Calculated properties

NbMo$_2$Pt [P4$_2$/mmc] by PBEsol => cell length a 5.005 Å, lattice constant c 5.030 Å
(100) Au$_5$BiS$_4$ surface [P-1], 12.1 Å thick by r2SCAN+SOC (remark: doubtful: it includes the strain energy of another functional's geometry) => surface energy 0.25 J m-2
SnIrPtO$_6$ [Cm] by HSE06+D3(BJ) (remark: doubtful: a missing or small moment may come from starting with too little spin, or none) => calculated band gap 0.00 eV
V$_4$Mo$_3$Co [P4/mmm], tungsten substituting for molybdenum (8-fold site), 1 out of 12 by N12 => density of states N(E) averaged over approximately E$_F$ ± 0.4 eV 1.006 states/eV per atom, DOS spin polarization near E$_F$ 7.90 %, cell spin magnetic moment 4.071 Bohr magnetons, maximum local spin moment 0.867 Bohr magnetons
EuMgAl$_3$ [F222] by PBEsol => cell length a 6.109 Å, length of lattice vector b 6.121 Å, lattice constant c 11.64 Å, crystal density 3.927 g/cm^3, average nearest-neighbour interatomic distance 2.757 Å, mean bond length at the Mg site for 8-fold coordination 2.888 Å
TaMo3Se2S4Te2 [Cm] by rVV10 => density of states N(E) averaged over approximately E$_F$ ± 0.4 eV 0.332 states/eV per atom, E$_{mix}$ (ref. TaMo$_3$Se$_6$Te$_2$ and TaMo$_3$S$_6$Te$_2$, both Cm) -8.367 meV/atom
BiNbO$_4$ [P-1], platinum substituting for bismuth (7-fold site), doped with 25% platinum by PBEsol => cell spin magnetic moment 1 Bohr magnetons, maximum local spin moment 0.383 Bohr magnetons
(001) Ti$_4$GaS$_8$ surface [F-43m], 14.8 Å thick by LDA => density of states N(E) averaged over approximately E$_F$ ± 0.2 eV 0.691 states/eV per atom
Cs4Fe2O5 [C2/c], Mg substituting for Fe, 1 in 8 by PBEsol (remark: not the ground state) => cell spin magnetic moment 34 Bohr magnetons, maximum local spin moment 3.542 Bohr magnetons
WPt$_2$Ni$_2$ [C2/m], neutral interstitial hydrogen, 30 atoms per supercell, pure elements as reference by r2SCAN => defect formation enthalpy ΔH$_f$ 0.30 eV
(100) BaAl$_2$Te$_4$ surface [P4/nbm], 16.9 Å thick by r2SCAN+D3(BJ) (remark: doubtful: it includes the strain energy of another functional's geometry) => surface energy 0.32 J m-2
TiZr$_2$TaSe$_8$ [C2/m], bromine substituting for selenium (site 1 of 4), 1 out of 16 by r2SCAN+D3(BJ) => density of states N(E) averaged over approximately E$_F$ ± 0.4 eV 0.294 states/eV per atom